Calculated properties

## ordered Ba0.8Ca0.2Te in No. 166
PBEsol results
elastic stiffness coefficient c13: 25.67 GPa
elastic stiffness coefficient c33: 50.37 GPa
elastic stiffness coefficient c44: 27.46 GPa
isotropic Poisson ratio (VRH): 0.266
longitudinal wave velocity of the polycrystalline aggregate: 3.362 km s⁻¹
speed of sound (shear waves, polycrystal): 1.897 km s⁻¹